First-principles data

Formula, Space group, Case, Functional, Remark, Result
the reaction O3* → O2* + O* on Ir(211) precovered with 9.1 O per nm², -, 1.09 nm² cell, RPBE//rev-vdW-DF2, "not checked against measurements; the layer rearranges into a higher form than its reference, and a lower one may exist; an adsorbed state may be short-lived; it may split as it lands; the layer has a lower arrangement that the search missed; the search may have missed a lower arrangement of the layer", reaction energy at infinite separation of the adsorbed species -2.16 eV
HfZrO4, P-1, "Ba on Hf's site, an ordered alloy", HSE06, this charge state isn't settled, "Ba–O nearest-neighbour bond length for charge -2 2.33 Å; Ba displacement from the ideal lattice site, charge state -2 0.23 Å"
"single Zn adatom on a free monolayer of MoS2, with one top S in 16 missing", -, unreacted adsorbed state, HSE06+D3(BJ)//r2SCAN+rVV10, the same calculation in r2SCAN+rVV10 missed its lab check, "adatom adsorption energy vs. free atom, sign chosen so that positive means bound 1.51 eV"
"Ga-site-doped InGaZnO4 (R3m, W/(W + Ga) = 6.25 at.%, N_W = 7.7×10²⁰ cm⁻³)", -, "separate Ga and Zn layers, neutral dopants (periodic supercell), pristine r2SCAN lattice, site symmetry 3m, spin-orbit coupling excluded", r²SCAN, "not checked against measurements; another form is close in energy, and other methods may prefer it", "doping-induced valence band edge shift (aligned at the host cores) -0.027 eV; Bloch character retained by the valence band edge 95 %; projection of the VBM state onto W 0.2 %; energy of the minority-spin valence band edge relative to the majority-spin edge 0.008 eV; conduction-band shift ΔEc relative to the undoped crystal, aligned at the host cores 0.008 eV; spectral weight retained by the conduction band edge 99 %"
"a-InGaZnO4 (low density, 4.75 g/cc)", -, "O atom (bonded to 2 In, 1 Ga and 1 Zn; 3.80 Å from the defect) at an O vacancy with one H 4.3 Å away (charge +1; as H on metal; the missing O was bonded to 2 In and 1 Ga; the metals nearest to the vacant site are Ga at 1.9 Å, In at 2.4 Å, In at 2.9 Å, Zn at 3.3 Å and Zn at 4.0 Å)", HSE06 on r2SCAN geometries, such values missed their lab check; a learned potential made the glass, nuclear quadrupole coupling constant C_Q of ¹⁷O -3.13 MHz
"NH2/NH-terminated β-Si3N4(0001) (6.0 NH2 nm⁻², 6.0 NH nm⁻²)", -, "band of the antisymmetric Si-N stretch of N bonded to Hf and two Si (one mode per cell) at the reacting site after the step N-H* + HfCl4 → N-HfCl3* + HCl, cell covering 1.5 square nanometres", r2SCAN+rVV10, the product may have lower forms, mean length of the bonds involved in the stretch 1.704 Å; Cartesian harmonic force constant k coupling the two atoms along their bond 19.1 eV/Å²; band composition (share of the assigned motion) 66 %
amorphous Ga-Zn oxide (Ga:Zn = 1:5), -, "O atom (bonded to 1 Ga and 3 Zn; to 1 Ga and 2 Zn without the defect; 2.50 Å from the defect) at an O vacancy holding two H (charge +2; as one H on metal and a hydroxyl; the missing O was bonded to 1 Ga and 3 Zn; nearest metals Ga at 1.7 Å, Zn at 2.1 Å, Zn at 2.1 Å, Zn at 2.3 Å and Zn at 3.4 Å)", r²SCAN, "not checked against measurements; a learned potential made the glass; without the cell's charged background, about 0.2 eV higher per unit of positive charge; with the core hole its sign may differ", initial-state contribution to the O 1s binding energy shift from the average over O atoms in the defect-free film 0.60 eV; initial-state O 1s core-level binding energy shift relative to the same atom in the defect-free structure 0.97 eV
N diffusion along the coincidence interface of Ru(0001) with N-terminated WC-type TaN(0001), -, "periodic interface cell with 16:13 surface cells, 13.9° between the lattices, TaN strain 2.2% × 2.2%", GGA-PBEsol, the same calculation in r2SCAN missed its lab check; an idealized interface, E(substitutional N) − E(most stable N state there) 0.00 eV
HI/Ru(0001) precovered with dmpd at a density of 1.3 nm⁻², -, "1.59 nm² cell, dmpd: 2,4-dimethylpentadienyl", optB88-vdW//rev-vdW-DF2, the same calculation in rev-vdW-DF2 missed its lab check on clean surfaces; an adsorbed state may be short-lived, E_ads (negative if bound) -0.80 eV
monoclinic HfO2, P21/c, "Al on Hf's site next to Nb on Hf's site, charge +1, spin 1/2, about C1 symmetry, nucleus: Hf with 7 O at 2.03 to 2.32 Å, 2.32 Å from the atom with the most spin", HSE06, "a lower, rearranged state exists; the isotropic part lacks core polarization", isotropic hyperfine coupling constant of ¹⁷⁷Hf -13.9 MHz; axial part (A∥ − A_iso)/2 of the ¹⁷⁷Hf hyperfine tensor -0.77 MHz
AuAl2 intermetallic, "Fm-3m, #225", ruthenium substituting for aluminum (RuAl), optB86b-vdW on r2SCAN geometries, not checked against measurements, solution energy of Ru relative to bulk Ru and bulk Al 2.19 eV
the reaction AlHCl* → AlH* + Cl* on Al/Cu-terminated θ-CuAl2(101), -, -, harmonic transition-state theory on RPBE//rev-vdW-DF2, -, "decadic logarithm of the forward rate coefficient in s⁻¹ at 200 °C 7.6; decadic logarithm of the forward rate coefficient in s⁻¹ at 300 °C 8.4; decadic logarithm of the forward rate coefficient in s⁻¹ at 400 °C 9.0; log10 of the reverse rate coefficient in s⁻¹ per surface site at 300 °C, for unit coverages of the reacting species 9.5"